First-principles data

We ran r2SCAN+rVV10 on an O atom (bonded to C) of intact adsorbed CO on aminated m-HfO2(001) surface with bridging NH2 and bridging OH coverages of 3.8 and 3.8 nm⁻², respectively (surface coverage 0.95 nm⁻²) (remark: the surface is metastable, as it has a lower form) and found that its oxygen–carbon bond length is 1.13 angstrom and its Δz above the uppermost heavy atom of the adsorbate-free surface is 2.2 angstrom.